With DFT-r2SCAN, we obtain for ZrCuAuAl in P63mc a colour CIELAB (L*) of 76, a colour CIELAB (a*) of -2, a colour CIELAB (b*) of -1 and a colour CIELAB (C*) of 3.

With DFT-r2SCAN, we obtain for Dy₃Ru₂Ge₃ in No. 63 a colour CIELAB (L*) of 72, a colour CIELAB (a*) of 2, a colour CIELAB (b*) of 1 and a colour CIELAB (C*) of 2.

Calculations on Sr₃Cu₄Zn₂ in No. 12 with DFT-r2SCAN yield a colour CIELAB (L*) of 86, a colour CIELAB (a*) of -2, a colour CIELAB (b*) of 10 and a colour CIELAB (C*) of 10.

With DFT-r2SCAN, we obtain for La₂RhGe in No. 11 a colour CIELAB (L*) of 73, a colour CIELAB (a*) of 3, a colour CIELAB (b*) of 0.00 and a colour CIELAB (C*) of 3.

With DFT-r2SCAN, we obtain for Nb₄MoSn₂Si in No. 140 a colour CIELAB (L*) of 80, a colour CIELAB (a*) of 0.00, a colour CIELAB (b*) of 5 and a colour CIELAB (C*) of 5.

Calculations on SrCuAu₁₁ in No. 12 with DFT-r2SCAN yield a colour CIELAB (L*) of 82, a colour CIELAB (a*) of 3, a colour CIELAB (b*) of 13 and a colour CIELAB (C*) of 13.

With r²SCAN+rVV10, we obtain for Ba₂RhCu in No. 194 a colour CIELAB (L*) of 71, a colour CIELAB (a*) of -2, a colour CIELAB (b*) of -2 and a colour CIELAB (C*) of 3.

Calculations on Ni₇InP₂ in No. 139 with DFT-r2SCAN yield a colour CIELAB (L*) of 80, a colour CIELAB (a*) of 1, a colour CIELAB (b*) of 3 and a colour CIELAB (C*) of 4.

With DFT-r2SCAN, we obtain for NbFeCoIn in No. 216 a colour CIELAB (L*) of 77, a colour CIELAB (a*) of 1, a colour CIELAB (b*) of -3 and a colour CIELAB (C*) of 4.

Calculations on Ir₃PtGe₄ in No. 6 with DFT-r2SCAN yield a colour CIELAB (L*) of 74, a colour CIELAB (a*) of 1, a colour CIELAB (b*) of -1 and a colour CIELAB (C*) of 1.

With DFT-r2SCAN, we obtain for GaAl₄ in No. 166 a colour CIELAB (L*) of 96, a colour CIELAB (a*) of 0.00, a colour CIELAB (b*) of -1 and a colour CIELAB (C*) of 1.

With DFT-r2SCAN, we obtain for AuGaSn₂ in No. 160 a colour CIELAB (L*) of 88, a colour CIELAB (a*) of 3, a colour CIELAB (b*) of 0.00 and a colour CIELAB (C*) of 3.

With DFT-r2SCAN, we obtain for Pd5In2Sn in I4/mmm a colour CIELAB (L*) of 75, a colour CIELAB (a*) of 6, a colour CIELAB (b*) of 7 and a colour CIELAB (C*) of 9.

With DFT-r2SCAN, we obtain for ZrNbW4 in F-43m a colour CIELAB (L*) of 81, a colour CIELAB (a*) of -1, a colour CIELAB (b*) of 0.00 and a colour CIELAB (C*) of 1.

With DFT-r2SCAN, we obtain for MgZr2Pd3 in P-3m1 a colour CIELAB (L*) of 72, a colour CIELAB (a*) of 0.00, a colour CIELAB (b*) of 9 and a colour CIELAB (C*) of 9.

Calculations on MgHf₈ in No. 139 with DFT-r2SCAN yield a colour CIELAB (L*) of 79, a colour CIELAB (a*) of 3, a colour CIELAB (b*) of 3 and a colour CIELAB (C*) of 4.